PtSi in Cmcm | DFT (r2SCAN) | phonon energy ħω below which 50% of the resistivity ρ(77 K) arises: 9.2 meV
TlBiTe2 in R-3m | r²SCAN and r²SCAN+rVV10 | static dielectric constant κ: 95.3